At the r2SCAN with HSE06 band edges level, the CdTe(001)–TaPt₂ interface (remark: this method failed its lab check) shows a barrier height Φ_Bn of 0.29 eV and a barrier height Φ_Bp of 0.95 eV.

According to r2SCAN+rVV10 with HSE06 band edges, a Tl(0001) coating on LiF(001) has a barrier height Φ_Bn of 5.72 eV.

According to r2SCAN+rVV10 with HSE06 band edges, monolayer GaTe on TaSe2 (remark: this method failed a lab check: a barrier's change between two contacts, against spectra) has a barrier height Φ_Bn of 1.664 eV and a barrier height Φ_Bp of 0.459 eV.

At the r2SCAN+rVV10 with HSE06 band edges level, the Pd₂Si(0001)/6H SiC(0001)B interface (remark: this method failed a lab check: a barrier's change between two metals on one substrate) shows a barrier height Φ_Bn of 1.60 eV and a barrier height Φ_Bp of 1.31 eV.

According to r2SCAN with HSE06 band edges, ErSi on 3C-SiC(110) (remark: this method failed its lab check; 4f levels left out) has a barrier height Φ_Bn of 0.51 eV and a barrier height Φ_Bp of 1.71 eV.

According to r2SCAN+rVV10 with HSE06 band edges, the ZrRu(110)/CsF(100) interface (remark: this method failed a lab check: a barrier's change between two metals on one substrate) has a barrier height Φ_Bn of 0.98 eV and a barrier height Φ_Bp of 6.37 eV.

At the r2SCAN+rVV10 with HSE06 band edges level, the Pd₃Sn(110)/cubic CdS(110) interface (remark: this method failed a lab check: a barrier's change between two metals on one substrate) shows a barrier height Φ_Bn of 0.15 eV and a barrier height Φ_Bp of 1.96 eV.

At the r2SCAN+rVV10 with HSE06 band edges level, 1L-PtTe₂ supported on Bi(011̄2) (remark: this method failed a lab check: a barrier's change between two contacts, against spectra) shows a barrier height Φ_Bn of 0.578 eV and a barrier height Φ_Bp of 0.074 eV.